DFT results

1. TmWO4Cl in #2: DFT (r2SCAN) mean on site force constant (Tm) 203 N/m, mean on site force constant (W) 1055 N/m, mean on site force constant (O) 286 N/m, mean on site force constant (Cl) 71 N/m